{"compound": "a vacancy of In beside an adatom of H in free-standing monolayer InSe", "method": "rev-vdW-DF2", "remark": "such values missed their lab check", "E(0/1-) - E_VBM [eV]": 1.81, "E_CBM - E(0/1-) [eV]": -0.34, "Fermi-level position of the 0/-1 charge-state transition, with the vacuum level as zero [eV]": -4.35, "E(1-/2-) - E_VBM [eV]": 2.11, "E_CBM - E(1-/2-) [eV]": -0.65, "Fermi-level position of the -1/-2 charge-state transition, with the vacuum level as zero [eV]": -4.04}
{"compound": "partially Br-exchanged GaN(10-10) (4.1 OH per nm² replaced by Br), originally with one OH on each top Ga and one H on each top N", "system": "0.99 nm² supercell", "method": "HSE06//r2SCAN+rVV10", "HOMO level of the slab's upper half relative to vacuum [eV]": -7.10, "LUMO level of the upper half of the slab relative to vacuum [eV]": -4.03}
{"compound": "amorphous indium gallium zinc oxide with an atomic ratio of In:Ga:Zn = 10:1:1", "system": "O atom (bonded to 4 In; 2.66 Å from the defect) (the lower in coupling of 2 such) at an O vacancy with one H 3.1 Å away (charge -1; as H on metal; the missing O was bonded to 4 In; the metals nearest to the vacant site are In at 1.7 Å, In at 1.9 Å, In at 2.2 Å, In at 3.1 Å and In at 3.7 Å)", "method": "LAK on r2SCAN geometries", "remark": "such values missed their lab check; a learned potential made the glass; it may ionize in a larger cell; metals trap two of the electrons, and in HSE06 such forms are almost never as stable as charge +1; the sign means little, as η is near 1", "¹⁷O quadrupole coupling constant (C_Q) [MHz]": 1.78}
{"compound": "H2O2 cleavage of the In-N bond in InF2(H2O)-NHIn(OH)2(H2O), a cluster model of InN, in aqueous solution, with the O-O bond of H2O2 left intact", "system": "with 3 more explicit water molecules and 1 mol dm⁻³ etchant, entering group attaches to the metal first, not the most favourable route found", "method": "ωB97M-V/C-PCM//B3LYP-D4", "remark": "this method missed its lab check; the metal has fewer neighbors than in many solids, so may react far more easily than its film; the metal may hold too few waters; ωB97M-V's barriers on metals are below measured ones; forms with a further bridge, which can be much lower, were left out", "ΔG‡ at 25 °C (maximum rise in G from the reactants or any prior minimum) [kJ/mol]": 73.8}
{"compound": "bulk InAs (F-43m) in which 3.12% of the indium sites are occupied by zirconium (impurity density 5.6×10²⁰ cm⁻³)", "system": "periodic array of neutral dopants, at the undoped r2SCAN+rVV10 lattice, site symmetry 222, no spin-orbit coupling", "method": "r²SCAN", "remark": "the same calculation in HSE06 missed its lab check; another form is close in energy, and other methods may prefer it; dopant states pin the Fermi level, so the carrier count is an estimate", "Burstein–Moss shift of the undoped host at the same electron concentration in the rigid-band approximation [eV]": 0.952, "optical mass for the same number of electrons added to the frozen bands of the undoped host [m₀]": 0.166, "bare plasma energy for the same number of electrons in the rigid bands of the undoped host [eV]": 0.859}
{"compound": "gas-phase ligand exchange between HfHF3 and BH3 to form HfH2F2 and BH2F", "method": "PW6B95-D3(BJ)//ωB97X-D3(BJ)", "remark": "not checked against measurements", "H(products) − H(reactants) at 298 K [kJ/mol]": 77.6}
{"compound": "α-Al2O3", "space_group": "R-3c", "system": "C on O's site next to C on O's site, charge +1, spin 1/2, about C1 symmetry, nucleus: Al with 3 O at 1.74 to 1.80 Å and 2 C at 2.02 to 2.06 Å, 2.02 Å from the atom with the most spin", "method": "r2SCAN on HSE06 geometries", "²⁷Al quadrupolar coupling constant [MHz]": -9.30, "Voronoi spin population of the atom [electrons]": 0.015}
{"compound": "c-BN", "system": "silicon interstitial migration, path: the lowest for long-range travel, charge 0", "method": "r²SCAN", "remark": "not checked against measurements", "lowest principal value of the elastic dipole difference, saddle point minus orientation-averaged ground state (positive = expansive) [eV]": -35.1, "intermediate principal value of the saddle-point elastic dipole tensor relative to the orientation-averaged ground state (positive = expansive) [eV]": -4.6, "highest principal value of the activation elastic dipole tensor (saddle point minus orientation-averaged ground state, positive for expansion) [eV]": 60.0}
{"compound": "non-crystalline TiSi2O6", "system": "one He atom, most stable location in one simulation box, center-to-nearest-atom distance in undisturbed glass: 3.04 Å, shortest contact: He···O 3.03 Å", "method": "r2SCAN on r2SCAN+rVV10 geometries", "remark": "not checked against measurements; a learned potential made the glass", "insertion energy (from the gas phase, negative when bound) [eV]": 0.00}
{"compound": "bare Pt(111)", "system": "reaction CoCp(CO)2 → Co(C5H5)(CO)* + CO* (dissociative adsorption), 1.07 nm² cell", "method": "r2SCAN+rVV10", "remark": "not checked against measurements; a structure isn't fully relaxed; its electronic state is in doubt", "product energy referenced to the separated reactants [eV]": -3.44}
{"compound": "O vacancy near an interface of the La-doped HfO2/SiO2 bilayer on Si(001)", "system": "0.3 Å into the amorphous SiO2 from interface 3, the second interface of SiO2 with HfO2, total charge 0, reaction: the O vacancy + H2 → 2 H on its cations", "method": "HISS + transition-state theory with a kT/h prefactor", "remark": "one path at one site in one model; not checked against measurements", "lg(kf/s⁻¹), ZPE-corrected, at 125 °C": 10.7, "lg(kf/s⁻¹), ZPE-corrected, at 400 °C": 11.8, "decadic logarithm of the ZPVE-corrected rate constant of the reverse reaction in s⁻¹ at 125 °C": -6.6, "decadic logarithm of the ZPVE-corrected rate constant of the reverse reaction in s⁻¹ at 400 °C": 1.6}
{"compound": "MgZn3Se4", "space_group": "P-43m", "system": "Er on Zn's site, an ordered alloy", "method": "HSE06", "shortest Er–Se separation, defect charge +1 [angstrom]": 2.68, "Δr(Er) from the lattice site, q = +1 [angstrom]": 0.02}
{"compound": "dissociation of adsorbed IrF3 into adsorbed IrF2 and F on Ir(100)", "method": "r2SCAN+rVV10//rev-vdW-DF2", "remark": "the same calculation in rev-vdW-DF2 missed its lab check; further bonds break past the saddle", "activation energy from the adsorbed reactant [eV]": 0.48}
{"compound": "unfunctionalized NiAl(110)", "system": "ordered monolayer of the carboxylic acid C13H23F3O2 (R-COOH → RCOO* + ½ H2, R = 12,12,12-trifluorododecyl), areal density 3.46 nm⁻², 2-molecule supercell", "method": "BEEF-vdW on rev-vdW-DF2 geometries", "remark": "not checked against measurements", "monolayer formation energy per molecule from the uncoated substrate and the vapor (negative values favorable) [eV]": -2.24, "φ (uncoated substrate) [eV]": 4.89}
{"compound": "reaction Ni(tmeda)Cl2* + H* → Ni(tmeda)Cl* + HCl* on Ni/Si-terminated NiSi(111) precovered with 2.6 H per nm²", "system": "1.54 nm² cell, tmeda: tetramethylethylenediamine", "method": "harmonic transition-state theory on r2SCAN+rVV10//rev-vdW-DF2", "remark": "the same calculation in rev-vdW-DF2 missed its lab check on clean surfaces' barriers; an adsorbed state may be short-lived; the layer rearranges into a higher form than its reference, and a lower one may exist; may be too fast, as any rise to the separated fragments isn't counted", "200 °C forward rate constant per site at unit coverages, log10(k/s⁻¹)": -1.4, "300 °C forward rate constant per site at unit coverages, log10(k/s⁻¹)": 1.2, "400 °C forward rate constant per site at unit coverages, log10(k/s⁻¹)": 3.0}
{"compound": "loss of one O atom from adsorbed CHC(O)CHCC to the Al/Ru-terminated RuAl(110) surface, leaving CHCCHCC* and O*", "method": "r2SCAN+rVV10//rev-vdW-DF2", "remark": "the same calculation in rev-vdW-DF2 missed its lab check; the slab's lower magnetic state isn't used", "activation energy from the adsorbed reactant [eV]": 0.82}